## H loss from Ta(NH₃)I₄* to give Ta(NH₂)I₄* and H* on the N-terminated (10-11) facet of epsilon-TaN
rev-vdW-DF2 results
remark: this method missed its lab check; only an estimate, as no saddle converged; further bonds break past the saddle
transition-state energy relative to the adsorbed reactant: 0.81 eV

## isolated neutral Ru–Rh atom pair, lowest state found, V(r)/(Z_1Z_2e²/4πε_0r)
scalar-relativistic r2SCAN results
remark: not checked against measurements
screening function Φ(R = 1.3 Å): 0.00177
screening function Φ(R = 1.4 Å): 0.00108
screening function Φ(R = 1.5 Å): 0.000627
screening function Φ(R = 1.6 Å): 0.000325
screening function Φ(R = 1.8 Å): -1.79e-05
screening function Φ(R = 2 Å): -0.000169

## IrAl (space group Pm-3m), interstitial Ir
GGA-PBEsol results
remark: not checked against measurements; pairs of vacancies form at almost no cost in this crystal
E_f,eff (300 °C, stoichiometric composition): 7.83 eV

## otherwise H-terminated 4H-SiC(000-1) with bilayer steps, reaction Br* + H* → HBr(g) (recombinative desorption) at an atom of a step's edge and the lower terrace's nearest (Si-Br and C-H), 2.62 nm² surface cell
rev-vdW-DF2//r2SCAN+rVV10 results
remark: r2SCAN+rVV10 missed its lab check on barriers; a spin crossing wasn't calculated
activation barrier: 3.94 eV

## bare molybdenum(110), TaCl5 adsorbed on a full inhibitor layer of butanethiol (bound by BuSH → C4H9S* + ½ H2; 5.9 per nm²), less one molecule per cell,, 1.54 nm² surface unit cell, gas-phase pressure of 10 Pa
transition-state theory on rev-vdW-DF2//r2SCAN+rVV10 results
remark: not checked against measurements; its electronic state is in doubt; the adsorbed precursor is ionized, so this holds only at about one per cell; with estimated vibrations
lg θ_eq for molecular adsorption at 400 °C, with no reactions considered: -9.0

## Ca-doped antipolar orthorhombic Pbca Hf₀.₅Zr₀.₅O₂ with 6.25% Ca on the cation sites and 3.12% charge-compensating O vacancies on the O sites, 0 GPa, Hf₁₅Zr₁₅Ca₂O₆₂ quasirandom supercell, single configuration
HSE06 on r2SCAN+rVV10 geometries results
remark: not checked against measurements
energy relative to the polar orthorhombic Pca2_1 phase: -11.9 meV per formula unit

## low-density amorphous InGaZnO₄ (5.53 g/cm³), O atom (bonded to 2 In and 1 Ga; 3.54 Å from the defect) at interstitial H (charge +1; as a hydroxyl; nearest metals Ga at 2.5 Å, In at 2.7 Å, In at 2.7 Å, In at 2.8 Å and Zn at 3.1 Å)
r2SCAN meta-GGA results
remark: not checked against measurements; a learned potential made the glass; without the cell's charged background, about 0.2 eV higher per unit of positive charge; with the core hole its sign may differ
O 1s BE shift (initial state only) vs. mean O BE of the defect-free film: -0.23 eV
ΔE_B(O 1s, initial state) with respect to the same site in the defect-free cell: 0.15 eV

## amorphous Ta₄N₅ with one added V atom, starting positions at the largest voids, after relaxation, mean over sites
RPBE on r2SCAN geometries results
remark: not checked against measurements; a learned potential made the glass; the glass settled further at some sites
heat of solution relative to bulk V: 0.02 eV